DFT results

CH2C adsorbed on Al/Rh-terminated RhAl(110)
functional: rev-vdW-DF2
net Bader charge of the adsorbate: -0.88 e
ΔWF on adsorption, 1.01 nm² per adsorbate: -0.17 eV
largest harmonic frequency of the adsorbed species: 3044 cm^-1

monoclinic hafnium oxide, N at an interstitial site next to Si substituting for Hf (N_i–Si_Hf), charge +3, C1 symmetry, local vibrational mode: the highest of 4
functional: DFT-r2SCAN
remark: its lab check passed, but had no case like this
isotopic shift in harmonic frequency on replacing the defect's ¹⁴N with ¹⁵N: -27.6 cm^-1
²⁸Si→³⁰Si isotope shift of the harmonic frequency for the defect's Si atom: -1.2 cm^-1

hydroxylated m-ZrO2(-111) with 4.5 bridging OH/nm², reaction O-H* + Mo(MeCp)(CO)2(NO) → O-Mo(CO)2(NO)* + MeCpH (Mo(MeCp)(CO)2(NO) = dicarbonyl(methylcyclopentadienyl)(nitrosyl)molybdenum), cell footprint 1.33 nm², gas pressure set to 10 Pa
functional: transition-state theory on HSE06-D3(BJ)//r²SCAN+rVV10
remark: r2SCAN+rVV10 missed its lab check on sticking probabilities; with estimated vibrations
log10 of the net turnover frequency in s⁻¹ at 150 °C, neglecting competing reactions: -0.3
log10 of the net turnover frequency in s⁻¹ at 250 °C, neglecting competing reactions: -0.6
log10 of the net turnover frequency in s⁻¹ at 350 °C, neglecting competing reactions: -0.8
log10 of the net turnover frequency in s⁻¹ at 450 °C, neglecting competing reactions: -0.9

gaseous CoI(CO)3⁻, doublet, anion of: tricarbonyliodocobalt
functional: ωB97X-D3(BJ)
maximum bond angle θ(C-Co-I): 112 °

gaseous InMe3(CO), name: carbonyltrimethylindium
functional: B2GP-PLYP-D3(BJ)//ωB97X-D3(BJ)
remark: not checked against measurements
vertical ionization energy: 8.77 eV
first adiabatic ionization energy: 7.78 eV
EA_ad: 0.37 eV
first VDE of the corresponding monoanion: 1.23 eV

an O vacancy near the interface of amorphous SiO2 on amorphous InGaZnO4 (model 2), 5.2 Å into the amorphous InGaZnO4 from interface 1, at a site bonded to 1 Ga + 1 In + 2 Zn
functional: DFT-HSE06
remark: one site in one model; one charge is only metastable; the glass itself may hold the carrier; a nearby site is lower; a lower state of another sort isn't counted; not converged with the cell's size; a lower structure may be missing; this method missed its lab check
thermodynamic transition level ε(+2/+1) relative to the valence band maximum of amorphous InGaZnO4: 3.09 eV
E_CBM(a-InGaZnO4) − ε(+2/+1): -0.47 eV
thermodynamic transition level ε(+2/+1) relative to the valence band maximum of amorphous SiO2: 4.54 eV
E_CBM(a-SiO2) − ε(+2/+1): 2.93 eV

CCCCC* dissociation into CCCC* and C* on the Al/Co-terminated CoAl(110) surface
functional: harmonic transition-state theory on optB88-vdW//rev-vdW-DF2
remark: the same calculation in rev-vdW-DF2 missed its lab check on barriers
log10 k_f(200 °C) in s⁻¹: -2.4
log10 k_f(300 °C) in s⁻¹: 0.3
log10 k_f(400 °C) in s⁻¹: 2.2
log10 of the reverse rate constant in s⁻¹ at 300 °C, per site at unit coverages: -0.5

a Si dangling bond (backed by three Si) near the interface of SiO2 on Si(001), 0.7 Å into the Si from interface 2, total charge +1, reaction: Si-H + H on an anion → bare Si + H2
functional: DFT-r2SCAN
remark: one path at one site in one model; the reactants have a lower arrangement; the same calculation in HSE06 missed its lab check
forward reaction barrier: 0.27 eV
reaction energy: -0.11 eV

free-standing (100) slab of polar orthorhombic (Pca21) Hf0.5Zr0.5O2 with 6 cation layers, 1:1 replacement of O with NH on both faces, 2 per face per 26 Å² cell, Hf and Zr occupying alternate planes, polar along c
functional: r²SCAN+rVV10
remark: not checked against measurements
deviation of the cation interplanar spacing d_1,2 from its bulk value (planes indexed from the surface with positive polarization charge): -3.1 %
deviation of the cation interplanar spacing d_2,3 from its bulk value (planes indexed from the surface with positive polarization charge): 0.4 %
deviation of the cation interplanar spacing d_3,4 from its bulk value (planes indexed from the surface with positive polarization charge): 0.4 %
deviation of the cation interplanar spacing d_4,5 from its bulk value (planes indexed from the surface with positive polarization charge): 0.3 %
deviation of the cation interplanar spacing d_5,6 from its bulk value (planes indexed from the surface with positive polarization charge): -3.0 %

amorphous phase of In-Ga-Zn-O with 2:1:1 cation stoichiometry, In atom (bonded to 5 O at 2.06 to 2.43 Å), undefected host, quenched structure no. 3
functional: HSE06 on r²SCAN geometries
remark: such values missed their lab check, which had only other elements; a learned potential made the glass
¹¹⁵In C_Q: 242 MHz

an O vacancy near the interface of amorphous Al2O3 on amorphous InGaZn4O7, 6.7 Å into the amorphous InGaZn4O7 from interface 2, total charge 0, reaction: the O vacancy + H2 → 2 H on its cations
functional: HISS + transition-state theory with a kT/h prefactor
remark: one path at one site in one model; the products have a lower arrangement; not checked against measurements
log10 k_−1 (k_−1 in s⁻¹, reverse step, ZPE-corrected) at 125 °C: -1.1
log10 k_−1 (k_−1 in s⁻¹, reverse step, ZPE-corrected) at 400 °C: 4.9

gaseous SiH3CH2CHCH2, 10 Pa in 100 Pa N2
functional: unimolecular rate theory on CCSD(T)//PBE0-D3(BJ)
remark: the same calculation in ωB97M-V missed its lab check on main-group rates; faster routes may be missing; the program warned about an electronic state
lg(k_upper / s⁻¹) at 100 °C, one-step unimolecular decomposition, sum over channels: -24.1
lg(k_upper / s⁻¹) at 200 °C, one-step unimolecular decomposition, sum over channels: -15.2
lg(k_upper / s⁻¹) at 300 °C, one-step unimolecular decomposition, sum over channels: -9.4
lg(k_upper / s⁻¹) at 400 °C, one-step unimolecular decomposition, sum over channels: -5.4
T at which k_uni,max = 0.01 s⁻¹ (upper bound, all one-step unimolecular decomposition channels): 515 °C

platinum (Pt) in Fm-3m, substitutional Al solute on the Pt site at a coherent (111) twin boundary
functional: DFT-r2SCAN
remark: this method missed its lab check
change in fault energy per 1% of sites, estimated for a dilute random solid solution: -1.5 mJ/m²

beta-Si3N4 in P63/m, Be migration by the interstitial mechanism, path: the lowest for long-range travel along one line, charge +2
functional: DFT-r2SCAN
remark: a rival form or path lies close; not checked against measurements
migration barrier at a hydrostatic volumetric strain of -1.5%: 0.236 eV
migration barrier at a hydrostatic volumetric strain of +1.5%: 0.412 eV
E_m at -2% biaxial (001) in-plane strain: 0.224 eV
E_m at +2% biaxial (001) in-plane strain: 0.434 eV
migration energy at -1% strain under uniaxial stress along [100], most favorable orientation: 0.294 eV
migration energy at +1% strain under uniaxial stress along [100], most favorable orientation: 0.344 eV

mono-H-terminated Si(111), one H per top-layer Si, etch step (*Si)SiHF2 → *SiF + SiHF(g) (SiHF leaving), 1.15 nm² surface cell
functional: r²SCAN+rVV10
remark: the saddle covers only part of the step; the saddle may be that of another motion
Si-F separation at the saddle point (bond formed in the reaction): 1.69 Å
interatomic Si-F distance in the activated complex (bond cleaved by the reaction): 2.07 Å
Si-Si interatomic distance at the saddle point, a bond the reaction breaks: 3.34 Å
ω_imag at the TS, lower bound on its absolute value: 35 cm^-1

hafnium nitride (HfN) in Fm-3m, Mn substituting for N (Mn_N), rich conditions defined by equilibrium with the elemental solids or by vacancy formation energies falling to zero, other intermetallic or compound phases disregarded
functional: DFT-r2SCAN
remark: not checked against measurements
dissolution energy of Mn from bulk Mn (Hf-rich): 4.36 eV
dissolution energy of Mn from bulk Mn (N-rich): 5.24 eV

amorphous In-Ga-Zn oxide (In:Ga:Zn = 3:1:1), Ga atom (bonded to 5 O; to 4 O without the defect; 3.27 Å from the defect) at an O vacancy holding one H (charge -1; as H on metal; the missing O was bonded to 2 In and 1 Zn; nearest metals Ga at 1.1 Å, Zn at 1.8 Å, Zn at 2.0 Å, In at 3.3 Å and Zn at 3.4 Å)
functional: LAK on r²SCAN geometries
remark: such values missed their lab check; a learned potential made the glass; it may ionize in a larger cell; metals trap two of the electrons, and in HSE06 such forms are almost never as stable as charge +1
⁷¹Ga quadrupole coupling C_Q (eQV_zz/h): 25.1 MHz

amorphous phase of In-Ga-Zn-O with 5:1:3 cation stoichiometry, O atom (bonded to 2 In, 1 Ga and 1 Zn; 3.41 Å from the defect) at interstitial H (charge +1; as a hydroxyl; nearest metals In at 2.5 Å, In at 2.6 Å, In at 2.7 Å, In at 2.7 Å and In at 3.0 Å)
functional: LAK on r²SCAN geometries
remark: such values missed their lab check; a learned potential made the glass
NQCC C_Q for ¹⁷O: -3.48 MHz

SiH2(CH3)2/Cu(111)
functional: RPBE//rev-vdW-DF2
remark: the same calculation in rev-vdW-DF2 missed its lab check
chemisorption or physisorption energy (negative if bound): 0.42 eV
E_f [CH4(g)/SiH4(g)/H2(g) reference]: 1.07 eV

Ag adatom on Ni(111)
functional: RPBE
remark: the same calculation in r2SCAN+rVV10 missed its lab check on barriers
hopping diffusion barrier E_hop along the lowest-barrier direction: 0.043 eV

low-density a-InGaZnO4 (ρ = 5.53 g/cm³), O atom (bonded to 2 Ga and 1 Zn; 3.98 Å from the defect) at an O vacancy (charge 0; the missing O was bonded to 2 In and 1 Ga; nearest metals In at 1.5 Å, Ga at 1.7 Å, In at 2.5 Å, Zn at 3.2 Å and In at 3.5 Å)
functional: HSE06 on r²SCAN geometries
remark: such values missed their lab check; a learned potential made the glass
NQCC C_Q for ¹⁷O: 5.02 MHz

amorphous phase of In-Ga-Zn-O with 3:1:2 cation stoichiometry, In atom (with a share of the trapped electrons; neighbours O at 2.07, 2.22 and 2.39 Å; nearest metal Zn at 2.75 Å; 1.7 Å from the defect) at an O vacancy (charge 0; the missing O was bonded to 1 In, 2 Ga and 1 Zn; nearest metals In at 1.7 Å, Ga at 2.0 Å, Zn at 2.1 Å, Ga at 2.2 Å and In at 3.7 Å)
functional: LAK ΔSCF on r²SCAN geometries
remark: not checked against measurements; a learned potential made the glass; it may ionize in a larger cell
In 3d core-level binding energy shift relative to the In average in the defect-free film: -0.66 eV

gaseous Hf(NH2)2, name: diamidohafnium
functional: CCSD(T)//ωB97X-D3(BJ)
remark: not checked against measurements; more diffuse functions might bind the anion more
first VDE of the corresponding monoanion: 0.18 eV

surface decomposition of BBB* to B2* + B* on the Al termination of Al3Ti(110)
functional: r²SCAN+rVV10//rev-vdW-DF2
remark: the same calculation in rev-vdW-DF2 missed its lab check; the surface itself rearranges; the saddle has no imaginary mode on a rigid slab
energy barrier for the surface reaction from the adsorbed initial state: 1.38 eV